First-principles data

crystal & system & functional & remark & result \\
\hline
H-Si(110) surface with each top Si atom singly terminated & etch step (*Si)(*SiH)SiCl2 + HCl(g) → (*SiH)SiCl3 + *SiH (HCl breaking the Si-Si back bond; once the site has reacted with 1 HCl), cell area 1.25 nm² & transition-state theory on rev-vdW-DF2//r2SCAN+rVV10 & r2SCAN+rVV10 missed its lab check on barriers & log10 reaction rate (s⁻¹ per free site, from gas, 1 Torr, 25 °C) -18.6; log10 reaction rate (s⁻¹ per free site, from gas, 1 Torr, 250 °C) -9.4; log10 reaction rate (s⁻¹ per free site, from gas, 1 Torr, 600 °C) -4.4; log₁₀[k(25 °C)/s⁻¹] for reaction from the adsorbed complex -13.2; log₁₀[k(250 °C)/s⁻¹] for reaction from the adsorbed complex -2.5 \\
a-SiO$_{2}$ with 4.1 OH/nm² & reaction O-SiHCl2* + H2O → O-SiHCl(OH)* + HCl (co-reactant's ligand exchange; following O-H* + SiHCl3 → O-SiHCl2* + HCl; the grafted Si is bonded to one O of the surface), 1.45 nm² supercell & transition-state theory on rev-vdW-DF2//r2SCAN+rVV10 & r2SCAN+rVV10 missed its lab check on barriers; one patch of a glass that a learned potential made & base-10 logarithm of the per-site rate (s⁻¹, per free site) of barrier crossing from the gas at 1 Torr and 100 °C -0.8; base-10 logarithm of the per-site rate (s⁻¹, per free site) of barrier crossing from the gas at 1 Torr and 200 °C -0.4; base-10 logarithm of the per-site rate (s⁻¹, per free site) of barrier crossing from the gas at 1 Torr and 300 °C -0.1; base-10 logarithm of the per-site rate (s⁻¹, per free site) of barrier crossing from the gas at 1 Torr and 400 °C 0.1; lg(k/s⁻¹), adsorbed state → TS, at 100 °C 3.2; lg(k/s⁻¹), adsorbed state → TS, at 200 °C 4.9 \\